{"formula": "trigonal Te", "sg": "P3121", "xc": "DFT-LDA", "shear modulus (Hill average) [GPa]": 23.94, "Young's modulus (Hill average) [GPa]": 60.88, "elastic constant C11 [GPa]": 67.32, "elastic constant C12 [GPa]": 19.44, "elastic constant C13 [GPa]": 39.72, "elastic constant C33 [GPa]": 78.71, "observed": "shear modulus = 16.7 GPa (polycrystal, 298 K), Young's modulus = 41 GPa, C11 = 34.4 GPa (trigonal, single crystal, 298 K), C12 = 9 GPa (single crystal, 293 K, ultrasonic), C13 = 25 GPa (trigonal, adiabatic), C33 = 71.7 GPa (trigonal, single crystal, 298 K)"}
{"formula": "lithium zinc tin selenide (Li₂ZnSnSe₄)", "sg": "I-4, #82", "case": "-1% isotropic strain within the (001) plane", "xc": "GLLB-SC", "hole mass (harmonic mean over directions) [m_e]": 0.524}
{"formula": "SiGe₂N₄", "sg": "P2₁/m, #11", "case": "+0.5% isotropic strain within the (001) plane", "xc": "DFT-LDA", "energy relative to the unstrained cell [meV/atom]": 0.695, "mean in-plane stress, positive in tension [GPa]": 1.991}
{"formula": "MgSc₇ intermetallic", "sg": "P-6m2, #187", "case": "+1.2% isotropic strain within the (0001) plane", "xc": "DFT-LDA", "volume [Å³/atom]": 22.7}
{"formula": "Ti₃C₂Ge", "sg": "P6₃/mmc, #194", "case": "at a pressure of 1.5 GPa", "xc": "r2SCAN+D3(BJ)", "density of states within about 0.4 eV of the Fermi level [states/eV per atom]": 0.296}
{"formula": "palladium nickel silicide (Pd₅NiSi₃)", "sg": "Amm2, #38", "xc": "MACE-MPA-0 (machine-learned potential)", "shear modulus (Hill average) [GPa]": 39.60, "Young's modulus (Hill average) [GPa]": 110.0, "Poisson's ratio (Hill average)": 0.389, "longitudinal speed of sound in a polycrystal [km/s]": 4.957, "transverse speed of sound in a polycrystal [km/s]": 2.111, "elastic Debye temperature [K]": 294.7}
{"formula": "ordered In₀.₄Ga₀.₆Sb", "sg": "R3m, #160", "xc": "SevenNet-l3i5 (machine-learned potential)", "shear modulus (Hill average) [GPa]": 14.97, "Young's modulus (Hill average) [GPa]": 38.32, "elastic constant C11 [GPa]": 52.29, "elastic constant C12 [GPa]": 19.90, "elastic constant C13 [GPa]": 16.17, "elastic constant C33 [GPa]": 52.60}
{"formula": "ordered Zr₀.₅Ti₀.₅Si", "sg": "Pmc2₁, #26", "xc": "GGA-PBE", "density of states within about 0.2 eV of the Fermi level [states/eV per atom]": 0.306}
{"formula": "Sn5Si7", "sg": "P3m1", "xc": "DFT-LDA", "volume [Å³/atom]": 24.7}
{"formula": "TaP", "sg": "P-6m2", "case": "on the lattice of MoP", "xc": "SCAN", "density of states within about 0.2 eV of the Fermi level [states/eV per atom]": 0.143}
{"formula": "Au₃Ag₅ intermetallic", "sg": "Pm, #6", "case": "uniaxial [100] strain of -2%", "xc": "EAM (force field)", "energy relative to the unstrained cell [meV/atom]": 1.548, "uniaxial stress, positive in tension [GPa]": -1.454}
{"formula": "GeTi₃C₃Sn", "sg": "P3m1, #156", "case": "in the unit cell of GeNb₃C₃Sn", "xc": "r²SCAN", "density of states within about 0.2 eV of the Fermi level [states/eV per atom]": 0.389}
{"formula": "vanadium tungsten nitride (VW₂N₃)", "sg": "R32, #155", "case": "ordering with R32 symmetry, 42% of pairs unlike", "xc": "RPBE", "density of states within about 0.4 eV of the Fermi level [states/eV per atom]": 0.485}
{"formula": "Al₂S₂Te", "sg": "I4₁md, #109", "case": "in the unit cell of Ga₂S₂Te", "xc": "GGA-PBEsol", "theoretical smallest direct gap [eV]": 2.676}
{"formula": "SnSSe", "case": "ultrathin sheet, under an in-plane biaxial strain of -0.8%", "xc": "GGA-PBEsol", "remark": "without LO-TO splitting", "highest zone-center phonon [cm-1]": 332}
{"formula": "CsKHCl", "sg": "P4mm, #99", "case": "uniaxial [001] strain of +1.2%", "xc": "GW (G0W0 from PBE)", "theoretical band gap [eV]": 5.24}